Calculated properties

We ran DFT-LDA on VCu₂NaSe₄ [#111] and found that its CBM effective mass is 2.55 m0.

We ran MGGAC on Ga₂HfF₈ [#12] and found that its CBM effective mass is 1.12 m0.

When HfO₂ [#60] (-1.5% uniaxial strain along [001]) is calculated with HSE06 hybrid DFT, the CBM effective mass is 0.94 m0.

When HfGe₂SiO₈ [#65] is calculated with AM05, the CBM effective mass is 0.33 m0.